Calculated properties

rhombohedral Fe$_3$Ni (space group No. 166), (0001) surface, 5.7 Å slab by HISS → calculated E$_g$ 0.00 eV
Bi (space group P63/mmc), (10-11) surface, 7.7 Å film by DFT-PBEsol (remark: doubtful) → near-Fermi-level density of states (DOS, window half-width ≈ 0.2 eV) 0.742 states/eV per atom
trigonal Pb$_5$CdS$_6$ (space group No. 164), substitutional In impurity at the Cd site, site fraction 1/4 by vdW-DF → calculated largest energy gap near the Fermi level 0.599 eV, calculated occupied-unoccupied gap 0.000 eV
Ag2Cu7Al3 (space group Imm2) by r²SCAN+D3(BJ)-ATM → V/N 13.0 Å^3/atom
orthorhombic Ru$_4$Co$_3$Au$_2$ (space group No. 42) by DFT (LDA) (remark: not the ground state) → magnetic moment 0.22 μB per atom
orthorhombic RbAgH$_2$Br$_4$ (space group No. 23), substitutional S impurity at the Br site, site fraction 1/16 by ωB97X (remark: doubtful) → calculated largest energy gap near the Fermi level 5.289 eV
tetragonal ordered Ge$_{0.375}$Sn$_{0.5}$Si$_{0.125}$ (space group No. 121) by DFT-r2SCAN → ΔH$_{mix}$ relative to Ge$_3$Si$_5$ (I$\bar{4}$2m) and Ge$_3$Sn$_5$ (I$\bar{4}$2m) 30.20 meV/atom
monoclinic ordered CuGa$_2$PSe$_{1.5}$S$_{0.5}$ (space group No. 5) by PET-OMAD-S (machine-learned potential) → V/N 20.4 Å^3/atom
HfTiCu (space group P4/nmm), (001) surface, 10.6 Å film by HSEsol → calculated E$_g$ 0.00 eV
orthorhombic CoNiGe$_4$ (space group No. 69) by DFT-PBEsol → near-Fermi-level density of states (DOS, window half-width ≈ 0.4 eV) 0.393 states/eV per atom
Hf5TaC2 (space group P3m1), neutral C vacancy (next to 6 Hf), 32-atom cell by DFT-PBEsol → near-Fermi-level density of states (DOS, window half-width ≈ 0.4 eV) 0.821 states/eV per atom
monoclinic ScWN$_3$ (space group No. 11), (001) surface, 15.0 Å slab by HLE16 → conduction band minimum below the vacuum level 5.24 eV
LiNbO3-type ZnSnO$_3$ (space group No. 161), substitutional Nb impurity at the Sn site, 25% Nb doping by DFT-PBEsol (remark: doubtful) → M$_{tot}$ per cell 0.112 Bohr magnetons, largest local spin magnetic moment μ$_{spin}$ 0.046 Bohr magnetons
cubic Laves phase TiCo$_2$, substitutional Ge impurity at the Ti site, 12.5% Ge doping by HISS → near-Fermi-level density of states (DOS, window half-width ≈ 0.4 eV) 0.311 states/eV per atom, electron spin polarization in an energy window around E$_F$ -18.51 %, M$_{tot}$ per cell 13.62 Bohr magnetons, largest local spin magnetic moment μ$_{spin}$ 1.884 Bohr magnetons
tetragonal ordered ZnGe$_{0.5}$Si$_{0.5}$N$_2$ (space group No. 82), substitutional Bi impurity at the Ge site, site fraction 1/4 by DFT-PBEsol (remark: doubtful: the moment doesn't fit the electron count, so bands are partly filled on this k-mesh) → M$_{tot}$ per cell 0.777 Bohr magnetons, largest local spin magnetic moment μ$_{spin}$ 0.118 Bohr magnetons
cubic NbO (space group No. 221), substitutional P impurity at the O site, 8.33% P doping by DFT-PBEsol → near-Fermi-level density of states (DOS, window half-width ≈ 0.4 eV) 0.390 states/eV per atom
hexagonal Ca$_3$BSbO$_3$ (space group No. 194), substitutional Cl impurity at the O site, site fraction 1/18 by DFT-PBEsol → largest local spin magnetic moment μ$_{spin}$ 0.029 Bohr magnetons
rhombohedral ordered InP$_{0.25}$As$_{0.75}$ (space group No. 166), neutral As vacancy (site 2 of 2), 32-atom supercell, elemental reference states by DFT-HSE06 (remark: doubtful: it includes the strain energy of another functional's geometry) → formation enthalpy -0.17 eV
monoclinic Fe$_4$Pt$_3$Pd$_2$ (space group No. 12), (001) surface, 15.3 Å slab by r²SCAN+rVV10 → calculated E$_g$ 0.00 eV
Ca2TaIr4Ga3 (space group C222), Si substituting for Ga (4-fold site), 1 in 9 by DFT-PBEsol (remark: doubtful: it relaxed to a cell whose proportions differ from the given one's by over 8%) → substitutional energy -0.72 eV
tetragonal CuZrP$_2$ (space group No. 129), (100) surface, 8.9 Å slab by DFT-r2SCAN (remark: doubtful) → near-Fermi-level density of states (DOS, window half-width ≈ 0.2 eV) 0.354 states/eV per atom
Zn2GeO4 (space group R-3) by SevenNet-l3i5 (machine-learned potential) → formation energy -1.58 eV per atom
tetragonal V$_5$W$_2$Cr (space group No. 139), (100) surface, 8.5 Å slab by DFT-PBEsol → electron work function 4.85 eV
monoclinic Ti$_3$VZnAlC$_2$ (space group No. 8) by MACE-MPA-0 (machine-learned potential) → formation energy -0.62 eV per atom